Simulation summary

r2SCAN-D4//PBE0-D3(BJ) gives the gas-phase reaction Ge2H6 + H2O → GeH3(OH) + GeH4 (remark: not checked against measurements; the barrier from the reactants' complex may be much higher) a one-step enthalpic barrier at 298 K, measured from the isolated reactants of 177.0 kJ/mol.
r²SCAN predicts that D03 AlCu3 (remark: not checked against measurements; the lattice has imaginary phonons at 295 K in one or more functionals) has a Cu s-orbital share of the PDOS at E_F of 12 %, a Cu p-orbital share of the PDOS at E_F of 13 %, a Cu d-state weight in the summed PDOS at E_F of 31 %, an Al s-orbital share of the PDOS at E_F of 6 % and an Al p-orbital share of the PDOS at E_F of 38 %.
HSE predicts that the point defect Vac_As in GaAs (charge 0, spin 1/2, about Cs symmetry, nucleus: As with 4 Ga at 2.45 to 2.49 Å, 2.49 Å from the atom with the most spin) (remark: this charge is never the stable one; the isotropic part lacks core polarization; in a test radical the isotropic part was over 25% off the all-electron value) has a principal HFCC A(⁷⁵As), smallest in magnitude of 92.7 MHz, a ⁷⁵As hyperfine principal component A_2 (ordered by magnitude) of 96.1 MHz and an arsenic-75 hyperfine tensor eigenvalue with the largest absolute value of 137 MHz.
r²SCAN predicts that an O atom (bonded to 3 In and 1 Zn at 1.90 to 2.38 Å) in amorphous indium gallium zinc oxide with an atomic ratio of In:Ga:Zn = 4:1:1 (quenched, defect-free, sample ID 4) (remark: such values missed their lab check; a learned potential made the glass) has a ¹⁷O QCC (C_Q) of -2.91 MHz and a η (EFG) of 0.48.
optB88-vdW//rev-vdW-DF2 predicts that scission of SiF2N(CH3)2* into SiFN(CH3)2* and F* on the (100) face of the δ phase of Ni2Si terminated by Ni (axes b < a < c) (remark: not checked against measurements) has a reaction energy E_rxn, non-interacting separate adsorbates of 0.73 eV.
PBE0-D3(BJ)//ωB97X-D3(BJ) predicts that gaseous GaMe2(iBu) (name: isobutyldimethylgallium) has a vertical ionization potential of 8.75 eV.
BEEF-vdW on rescaled rev-vdW-DF2 geometries predicts that substitutional F at a site 2.1 Å below the Mo(110) surface (F displaced from the lattice site after relaxation) (remark: the same calculation in rev-vdW-DF2 missed its lab check on pure metals; metastable, as the impurity lies over 1 eV lower away from the site) has a substitutional formation energy E_f (μ_F from gaseous HF minus 1/2 H2, μ_Mo from bulk solid Mo) of 3.78 eV and an impurity segregation energy, E(this site) − E(same site type 4.4 Å deep) of -0.05 eV.
r2SCAN-D4//ωB97X-D3(BJ) predicts that the reaction NiPr2(g) + e⁻ → (CH3)2CHNC(CH3)2(g) + H⁻(g) (parent molecule: diisopropylaminyl radical) (remark: not checked against measurements) has a 0 K thermochemical threshold energy of 0.67 eV.
LAK on r2SCAN geometries gives an In atom (bonded to 6 O; 2.72 Å from the defect) at an O vacancy holding two H (charge +2; as one H on metal and a hydroxyl; the missing O was bonded to 2 In, 1 Ga and 1 Zn; nearest metals Ga at 1.8 Å, In at 2.2 Å, Zn at 2.5 Å, In at 2.5 Å and In at 3.6 Å) in amorphous In-Ga-Zn oxide (In:Ga:Zn = 2:3:1) (remark: such values missed their lab check, which had only other elements; a learned potential made the glass; the sign means little, as η is near 1) a quadrupole coupling constant C_Q of ¹¹⁵In of 280 MHz.
r2SCAN ΔSCF on r2SCAN+rVV10 geometries predicts that a C atom (in C6H6N; bonded to H and 2 C, and to Y of the surface; one of 2 alike) of the adsorbed product of the step OH* + aniline → NHPh* + H2O on bixbyite-phase Y2O3(111) after hydroxylation, with 3.1 OH/nm² in bridging positions (adsorbed at a surface density of 0.52 × 10¹⁴ per cm²) (remark: its lab check passed, but had no case like this; the product may have lower forms) has a BE(C 1s) relative to E_vac of the surface prior to adsorption (single-line experimental calibration) of 288.33 eV.
r²SCAN predicts that carbon substituting for silicon at the Σ3 (111)[1-10] symmetric tilt grain boundary in fluorite NiSi2 (one segregated atom for every 0.88 nm² of boundary) (remark: not checked against measurements) has a minimum segregation energy over all sites, relative to a substitutional site in bulk NiSi2 (negative if bound) of -0.05 eV.
HSE06-D3(BJ)//r2SCAN+rVV10 gives the etch step (*NH)2(*O)Si(OH) + HF(g) → (*NH)2SiF(OH) + *OH (HF breaking the Si-O back bond, with a neighbouring group of the surface as the proton's relay) on amorphous Si2N2O surface with 1.7 NH2/nm², 3.4 OH/nm² and 3.4 NH/nm² (site: Si, initial bonds: O 1.62 Å, O 1.66 Å, N 1.70 Å, N 1.73 Å, bond broken: 1.66 Å, cell area: 1.18 nm²) (remark: its edge-sharing tetrahedra may be unusually reactive; one patch of a glass that a learned potential made; one site of one small amorphous model; the surface is metastable, as it has a lower form) a theoretical electronic band gap of the product-adsorbed thin slab, with surface states included of 5.21 eV.
r2SCAN with HSE06 band edges gives the point defect B_Al in monoclinic Al3YN4 (Cm) (ordered compound, not a random alloy, Wyckoff site 2a, 4 × N at d_avg = 1.92 Å, Δμ_i = 0 for every element i (relative to the pure element)) (remark: not checked against measurements) a defect formation enthalpy with the Fermi energy at midgap of 1.95 eV and a q minimizing the formation energy E_f(q) at E_F = E_g/2 above the VBM of 0.00 e.
binary-encounter-Bethe (BEB) theory on Hartree-Fock orbitals with an ωB97M-V threshold gives gaseous Si(OH)2(OMe)2 (name: dihydroxydimethoxysilane) (remark: not checked against measurements) a total electron-impact ionization cross section at 12 eV of 0.107 Å², a total electron-impact ionization cross section at 15 eV of 0.771 Å², a total electron-impact ionization cross section at 20 eV of 3.15 Å², a total electron-impact ionization cross section at 30 eV of 7.71 Å², a total electron-impact ionization cross section at 50 eV of 12.2 Å² and a total electron-impact ionization cross section at 70 eV of 13.6 Å².
r2SCAN+rVV10 gives tetragonal (P42/nmc) HfO2 with Al on 12.5% of the cation sites, Ge on 6.25% of the cation sites and compensating vacancies on 3.12% of the O sites (stress-free, one quasi-random Hf26Al4Ge2O62 cell) (remark: the tetragonal cell is distorted, and is tetragonal only on average) an effective coordination number of oxygen of 3.0 and a d_mean(O), bond length of 2.052 Å.
LAK on r2SCAN geometries predicts that a Ga atom (bonded to 4 O; 3.67 Å from the defect) at an O vacancy (charge 0; the missing O was bonded to 2 Ga and 1 Zn; nearest metals Ga at 1.6 Å, Ga at 1.7 Å, Zn at 1.8 Å, Ga at 3.7 Å and Zn at 3.9 Å) in amorphous indium gallium zinc oxide with an atomic ratio of In:Ga:Zn = 1:3:2 (remark: such values missed their lab check; a learned potential made the glass) has a quadrupole interaction constant C_Q of the ⁷¹Ga nucleus of -18.6 MHz.
rev-vdW-DF2 gives the Mg_W defect 3.1 Å beneath the Si-terminated surface of tetragonal WSi2(112) (remark: this method missed its lab check on pure metals) an E_sub (Mg replacing W, solid Mg and W as references) of 1.95 eV and an impurity segregation energy, E(this site) − E(same site type 5.1 Å deep) of -0.22 eV.
harmonic transition-state theory on rev-vdW-DF2 gives CH3CH2CH2CH* → CH3CH2CH2C* + H* on the Sc/Si-terminated ScSi(010) surface (lattice constants c < a < b) (remark: this method missed its lab check on barriers; the program warned about an electronic state) a log10 of the rate constant of the forward reaction in s⁻¹ at 200 °C of 5.2, a log10 of the rate constant of the forward reaction in s⁻¹ at 300 °C of 6.5, a log10 of the rate constant of the forward reaction in s⁻¹ at 400 °C of 7.5 and a lg(k_rev/s⁻¹) at 300 °C, site-normalised, unit coverages of 4.0.
rev-vdW-DF2 gives substitutional B at a lattice site 4.5 Å below the stepped Rh(211) surface (B displaced from the lattice site after relaxation) a height of B relative to the top atomic plane of the clean surface of -5.45 Å, an off-site relaxation distance of boron of 1.10 Å, a r(B–nearest Rh) of 2.06 Å, a Bader charge of the boron atom of 0.30 e and a maximum host-atom displacement of 0.05 Å.
r2SCAN+rVV10//rev-vdW-DF2 predicts that CH2CH_ads → C2H2_ads + H_ads on silicon-terminated CoSi2(111) (remark: not checked against measurements) has a reaction energy E_rxn, non-interacting separate adsorbates of -0.16 eV.
r²SCAN gives a Ga atom (bonded to 4 O; 3.92 Å from the defect) at an O vacancy (charge 0; the missing O was bonded to 4 Zn; nearest metals Zn at 1.5 Å, Zn at 1.8 Å, Zn at 1.9 Å, Zn at 2.8 Å and Zn at 3.3 Å) in amorphous indium gallium zinc oxide with an atomic ratio of In:Ga:Zn = 1:1:4 (remark: such values missed their lab check; a learned potential made the glass) a quadrupole interaction constant C_Q of the ⁷¹Ga nucleus of -13.1 MHz and a η (EFG) of 0.82.
harmonic transition-state theory on rev-vdW-DF2 predicts that the elementary step *AlCl + *H → *Al + *HCl over Cu(111) (remark: this method missed its lab check on barriers; only an estimate, as no saddle converged) has a log10 of the forward rate constant in site⁻¹ s⁻¹ at 200 °C and unit coverages of -6.4, a log10 of the forward rate constant in site⁻¹ s⁻¹ at 300 °C and unit coverages of -2.6 and a log10 of the forward rate constant in site⁻¹ s⁻¹ at 400 °C and unit coverages of 0.1.
ωB97X-D3(BJ) predicts that gaseous InH2(OMe)⁻ (doublet, anion of: dihydrido(methoxo)indium) has an In partial atomic charge (Hirshfeld) of -0.03 e, a charge from Hirshfeld population analysis on each terminal H bound to the central In of -0.22 e, a Hirshfeld charge on the methoxy ligand of -0.52 e, a Hirshfeld spin population on the In atom of 0.78, a min. Hirshfeld spin pop. per terminal H on central In of 0.07 and a highest Hirshfeld spin population of any monatomic H ligand on the central In atom of 0.08.
LAK on r2SCAN geometries predicts that a Ga atom (bonded to 4 O at 1.84 to 1.87 Å) (the higher in coupling of 2 such) in amorphous In-Ga-Zn oxide (In:Ga:Zn = 2:2:1) (defect-free, quenched sample 8) (remark: such values missed their lab check; a learned potential made the glass; the sign means little, as η is near 1) has a quadrupole interaction constant C_Q of the ⁷¹Ga nucleus of 12.1 MHz.